DFT results

We ran r2SCAN on Ag_Al at the Σ3 (111)[1-10] STGB in CsCl-type IrAl (one solute per 0.62 nm² of boundary area) (remark: not checked against measurements) and found that its segregation energy from a substitutional site in bulk IrAl (negative if bound) (most stable site) is -0.52 eV.